| Crystal | Symmetry | System | Theory | Remark | Result |
|---|---|---|---|---|---|
| TiHfSr3O7 | #107 | +2.25% (110) biaxial strain, out-of-plane dimension fixed | PBE0 | - | theoretical lowest direct band-gap energy E_dir 4.235 eV |
| Pt2Si3 | P63/mmc | - | DFT (LDA) | - | density of states N(E) averaged over approximately EF ± 0.2 eV 0.290 states/eV per atom |
| GaCo4Fe3 | #123 | - | DFT-PBEsol | - | volume 11.1 Å³/atom |
| C10H4F3NO2S | #14 | under an applied pressure of 2 GPa | r2SCAN+D3(BJ) | - | lowest zone-center optical phonon frequency (negative if imaginary) 20.44 cm⁻¹ |
| BaSrZrTiO6 | F-43m | +4.5% uniaxial strain along [001] | rev-vdW-DF2 | - | effective mass of electrons 0.62 m_0 |
| Ta2FeKO6 | #225 | - | DFT-r2SCAN | not the ground state | modulus of rigidity (Hill average) 100.4 GPa; Young's modulus (Voigt–Reuss–Hill average) 262.5 GPa; stiffness matrix element C11 451.3 GPa; stiffness matrix element C12 114.9 GPa; stiffness matrix element C44 70.13 GPa; Poisson's ratio (Voigt–Reuss–Hill average) 0.307 |
| Cu3AuPd | #15 | - | DFT-PBEsol | - | K0 178 GPa |
| GaAlBP3 | Cm | - | DFT-r2SCAN | - | formation energy per atom -0.43 eV atom⁻¹ |
| ZnCdMgSe2S | #4 | - | DFT-HSE06 | - | ρ 4.372 g/cm³; mean distance to the closest neighbouring atom 2.471 Å |
| Co4TiGe6 | #121 | - | PET-OMat-S (machine-learned potential) | without LO-TO splitting | maximum zone-center phonon frequency (no LO-TO splitting) 338 cm⁻¹ |
| Zn2AgHf | #225 | - | vdW-DF-cx | - | volume 16.0 Å³/atom |
| AlZnNiSc | #216 | - | MACE-MPA-0 (machine-learned potential) | without LO-TO splitting | maximum zone-center phonon frequency (no LO-TO splitting) 260 cm⁻¹ |
| Zr3HfSb2P2 | #156 | -1.5% isotropic strain within the (10-10) plane | HSE12s+SOC | - | theoretical energy gap 0.00 eV |
| Pb2CoPtO6 | #148 | - | DFT-r2SCAN | - | formation energy per atom -0.98 eV atom⁻¹ |
| Al2LuLaO6 | #123 | - | DFT-HSE06 | - | volume 10.3 Å³/atom |
| fergusonite LaNbO4 | C2/c | +1.5% shear strain between [100] and [010] | DFT-PBEsol | - | strain-induced change in total energy 0.440 meV/atom; τ_shear 0.690 GPa |
| LiCdInTe2Se | P1 | P1 order with 50% unlike pairs | vdW-DF-cx | doubtful: it includes the strain energy of another functional's geometry | formation energy per atom -0.56 eV atom⁻¹ |
| TiNBr | R-3m | +0.75% biaxial strain in the (0001) plane | evGW0@r2SCAN | - | theoretical energy gap 1.90 eV |
| SrGeBr6 | #166 | - | DFT-r2SCAN | - | volume 37.2 Å³/atom |
| Cu2HgPbS3Se | Cc | - | DFT-HSE06 | doubtful: it includes the strain energy of another functional's geometry | formation energy per atom -0.24 eV atom⁻¹ |
| GaNi2Ru | #123 | lattice parameters set to FeNi2Ga values | DFT-r2SCAN | - | theoretical energy gap 0.00 eV |
| Mn2PtSc3 | #123 | - | DFT-r2SCAN | - | vt (polycrystal) 2.448 km/s; elastic-constant Debye temperature TD 306.5 K |
| TaAlW2Mo2 | I4/mmm | - | DFT-PBEsol | - | density of states N(E) averaged over approximately EF ± 0.4 eV 0.868 states/eV per atom |
| IrCdCsCl6 | #149 | - | DFT-HSE06 | doubtful | effective mass of electrons 3.17 m_0 |